Simulation summary

According to r²SCAN (VASP, relaxed, spin orbit: False), Si0.5Ge0.5 contacted by amorphous Ti0.50(Si,Ge)0.50 (wide sample 6) with In in place of Ge at site 5 of plane 4 (neighboring atoms: 3 Ge, 1 Si) has a segregation energy E_seg from the bulk of -0.228 eV, an electron SBH shift of 0.278 eV and a change in volume relative to the undoped structure of -0.657 Å^3.
At the OrbMol (a learned potential, on PBE0 structures) level, the insertion Al(NH2) + H3C–SiH3 → H3C–Al(NH2)–SiH3 shows an energy barrier of the insertion reaction of 160.40 kJ mol⁻¹ and an overall reaction energy of -87.37 kJ mol⁻¹.